## ordered Ga0.5Al0.5N [P4/mmm]
GGA-PBEsol results
c33: 396.2 GPa
c44: 254.0 GPa

## ordered ZnGa0.5Al1.5O4 [R-3m]
GGA-PBEsol results
c33: 385.6 GPa
c44: 83.81 GPa
polycrystalline Poisson's ratio ν (Hill average): 0.288
longitudinal acoustic velocity (polycrystalline average): 8.106 km/s
transverse elastic wave velocity in the polycrystal: 4.423 km/s
Debye temperature ΘD from the average sound velocity: 688.4 K